Computed values

[transition-state theory on r2SCAN+rVV10] hydroxylated monoclinic ZrO2(-111) with 4.5 bridging OH nm⁻², reaction O-H* + HfCp2Cl2 → O-Hf(C5H5)Cl2* + CpH (HfCp2Cl2 = dichlorobis(cyclopentadienyl)hafnium), 1.33 nm² slab cell, gas phase at 10 Pa (remark: this method missed its lab check on sticking probabilities; a higher saddle may lie on the way; a lower path may exist; includes a rearrangement of the surface; other bonds change too; with estimated vibrations): Arrhenius activation energy of the reaction from the adsorbed state (250 °C) = 1.09 eV, log10 of the prefactor of the reaction from the adsorbed state in s⁻¹ (250 °C) = 12.3, log10 of the rate constant of the reaction from the adsorbed state in s⁻¹ (250 °C) = 1.8
[r2SCAN meta-GGA] polar orthorhombic (Pca21) ZrO2 with Sc on 3.12% of the cation sites and Ta on 3.12% of the cation sites, stress-free, one quasi-random Zr30ScTaO64 cell (remark: not checked against measurements): mean optical permittivity = 5.05
[r2SCAN on r2SCAN+rVV10 geometries] interstitial O at the 180° domain wall on (010) in polar orthorhombic (Pca21) Hf0.5Zr0.5O2, tetragonal pattern preserved, polar layers aligned, layered cation ordering alternating along c, charge state -2, defect at (0, 0, 0.5) in the nonpolar parent cell, one defect per 53 Å² of wall area (remark: not checked against measurements; the defect partly reverses its neighbours; the defect changes its form as the wall passes; a layer can be half reversed, so the wall's places are only nominal; the extra O can hold its layer partly reversed; the wall slides freely from some places; the wall is held partway through a step, so it depends on the defects' spacing; uncorrected for its images' field, which can attract the wall): binding energy to the wall (positive if they attract) = 0.141 eV
[ωB97M-V//ωB97X-D3(BJ)] gas-phase dissociation AlH2Me → AlHMe + H (remark: not checked against measurements): bond dissociation energy at 0 K = 3.67 eV
[transition-state theory on rev-vdW-DF2//r2SCAN+rVV10] a-TiO2 (4.1 OH/nm²), reaction EtOH → OEt* + H* (by O-H scission; EtOH = ethanol), 1.46 nm² slab cell, gas phase at 10 Pa (remark: this method missed its lab check on sticking probabilities; one patch of a glass that a learned potential made; the saddle may be that of another motion; with estimated vibrations): log10 of the rate constant of the reaction from the adsorbed state in s⁻¹ (250 °C) = 9.2
[harmonic transition-state theory on rev-vdW-DF2] the reaction Rh(acac)3* + O* → Rh(acac)2* + CH3C(O)2CHC(CH3)O* on Rh(111) precovered with 5.1 O per nm², 1.57 nm² cell, acac: acetylacetonate (remark: this method missed its lab check on clean surfaces' barriers; the barrier may be too low, as DFT didn't follow the whole path; DFT didn't follow the whole path; may be too fast, as any rise to the separated fragments isn't counted): log10 of the forward rate constant in s⁻¹ (200 °C, per site at unit coverages) = -4.6, log10 of the forward rate constant in s⁻¹ (300 °C, per site at unit coverages) = -1.4, log10 of the forward rate constant in s⁻¹ (400 °C, per site at unit coverages) = 0.9
[transition-state theory on rev-vdW-DF2//r2SCAN+rVV10] H/Si(100)-(2×1) at one H per dimer atom, reaction Ru(tmm)(CO)3 → Ru(tmm)(CO)2* + CO (Ru(tmm)(CO)3 = tricarbonyl(trimethylenemethane)ruthenium), 1.18 nm² slab cell, gas phase at 10 Pa (remark: this method missed its lab check on sticking probabilities; with estimated vibrations): log10 of the net rate per site in s⁻¹, ignoring competing reactions (150 °C) = -15.5, log10 of the net rate per site in s⁻¹, ignoring competing reactions (250 °C) = -12.4, log10 of the net rate per site in s⁻¹, ignoring competing reactions (350 °C) = -10.3, log10 of the net rate per site in s⁻¹, ignoring competing reactions (450 °C) = -8.7
[r2SCAN meta-GGA] monoclinic HfO2 (P2_1/c), point defect Cu(Hf), global-minimum configuration found for each charge state (remark: the spin is unsure; not checked against measurements): transition level above valence band (-1/-2) = 1.31 eV, pressure coefficient of the transition level's height above the valence band (-1/-2) = 27 meV/GPa, pressure coefficient of the transition level's depth below the conduction band (-1/-2) = -22 meV/GPa
[r2SCAN+rVV10] tBuNH2 adsorbed on Ru(0001), with a quarter layer of O in hcp hollows (2×2), intact molecule, surface coverage 0.99 nm^-2: shortest bond from adsorbate N to surface Ru = 2.25 Å, shortest hydrogen bond (N-H···O, from the adsorbate's H to the acceptor) = 2.24 Å, largest change in C-N bond length on adsorption = 0.035 Å
[r2SCAN+rVV10] MoO2Cl2 adsorbed on Ge(100)-(2×1), with one H on each dimer atom, coverage 0.78 per nm², intact (remark: at best metastable, as a reacted form is lower in r2SCAN+rVV10): net Bader charge on the adsorbate = -0.09 e, vacuum level shift on adsorption = 0.10 eV
[DD-PBE0] interstitial H in amorphous In-Ga-Zn-O with an In:Ga:Zn atomic ratio of 4:1:1, EF at CBM, ½H2 as reference state, 174-atom structure no. 5 (remark: a learned potential made the glass; the activation energy is too high, to judge by measurements): lowest formation energy plus long-range migration barrier (charge +1) = 0.30 eV
[ωB97M-V//ωB97X-D3(BJ)] dissociative ionization of gaseous InH2(NH2) by electron impact to give InH2 + NH2⁺ + 2 e⁻ (remark: not checked against measurements): thermochemical threshold energy at 0 K = 14.41 eV
[rev-vdW-DF2] CsCl-type RuSi (Pm-3m): formation energy = -0.58 eV per atom; vs experiment: RuSi (phase not stated): formation enthalpy = -0.345 eV/atom (298 K)
[r2SCAN meta-GGA] interstitial H near the interface of monoclinic HfO2(001) on amorphous SiO2, 1.5 Å into the amorphous SiO2 from interface 1, bonded to 1 O at charge +1, bonded to 1 Hf + 1 Si at charge -1, Fermi level at the VBM of monoclinic HfO2, against H2 molecules (remark: one site in one model; the H stays a proton, with its electrons on the stack's own atoms; not checked against measurements): formation energy (charge 0) = 1.75 eV
[DFT (PBEsol)] tetragonal (P42/nmc) HfO2 with Sc on 6.25% of the cation sites and Nb on 6.25% of the cation sites, stress-free, one quasi-random Hf28Sc2Nb2O64 cell (remark: not checked against measurements): shortest edge of the pseudocubic cell = 5.046 Å, middle edge of the pseudocubic cell = 5.051 Å, longest edge of the pseudocubic cell = 5.176 Å
[rev-vdW-DF2 on r2SCAN+rVV10 geometries] porous OSG (SiCOH) with CH3/Si = 2/3 (Si27C18O45H54 cell), reaction Si-CH3 + H2O → Si-OH + CH4 of one molecule with one Si-CH3 bond, one bond chosen for a low TS, 1.84 Å long, coordination 3 O + 1 C at the attacked Si and 3 H + 1 Si at the leaving C, angles to the bond at that C 110°, 111°, 111° (remark: the same calculation in r2SCAN+rVV10 missed its lab check on reaction energies; the glass is a bond-switching model; includes a lasting rearrangement of the glass): reaction energy (from the free gas and the empty glass, with the by-product removed to the gas, negative if favourable) = -1.05 eV
[ωB97M(2) with measured sublimation enthalpies and rev-vdW-DF2's formation energy of the solid] reaction Pt(CH3)2(cod)(g) + 1/2 Si2H6(g) → PtSi(s) + 5 C2H2(g) + 11/2 H2(g), cod: 1,5-cyclooctadiene (remark: the same calculation in ωB97M-V missed its lab check): reaction enthalpy at 298 K = 9.45 eV
[ωB97X-D3(BJ)] gaseous BH(OMe)⁻, singlet, anion of: hydrido(methoxo)boron: Hirshfeld charge on the B atom = -0.48 e, Hirshfeld charge on the lone H on the central B = -0.16 e, Hirshfeld charge on the methoxo ligand = -0.36 e
[HSE06 on r2SCAN+rVV10 geometries] Ca-Zr co-doped h-BN-like GaN (25% Ca, 25% Zr of cation sites), constrained to be planar, zero external stress, random alloy modelled by one Ga24Ca12Zr12N48 SQS (remark: not checked against measurements): energy relative to the wurtzite phase = 136.1 meV per formula unit
[r2SCAN+rVV10] wurtzite ZnO with Cd on 4.17% of the cation sites, stress-free, one quasi-random Zn46Cd2O48 cell, single domain (remark: not checked against measurements): elastic constant C11 = 206 GPa, elastic constant C12 = 132 GPa, elastic constant C13 = 118 GPa, elastic constant C33 = 216 GPa, elastic constant C44 = 35 GPa
[PBE0-D3(BJ)//ωB97X-D3(BJ)] gas-phase reaction e + SiHFBr2 → SiHBr2 + F⁺ + 2e (remark: not checked against measurements): thermochemical threshold energy at 0 K = 23.66 eV
[r2SCAN+rVV10] H/W(110) with 21.2 H atoms nm⁻² adsorbed on the originally clean surface, lateral cell area of 0.85 nm² (remark: this method missed its lab check on level shifts): work function = 4.83 eV, change in work function from the unmodified surface = -0.10 eV
[ωB97M-V//ωB97X-D3(BJ)] gas-phase dissociative electron attachment e⁻ + RuCp2 → RuCp + Cp⁻ (remark: not checked against measurements): thermochemical threshold energy at 0 K = 4.07 eV
[r2SCAN-D4//ωB97X-D3(BJ)] gas-phase dissociative ionization e⁻ + BMe2(SMe) → BMe2 + SMe⁺ + 2 e⁻ (remark: not checked against measurements): thermochemical threshold energy at 0 K = 13.43 eV